First-principles data

GGA-PBEsol run on ordered CdI1.5Cl1.5 (C2) (remark: doubtful: the cell and its end members may not have kept one structure) finished: formation energy referenced to the C2 phases of CdI3 and CdCl3 = -35.51 meV atom⁻¹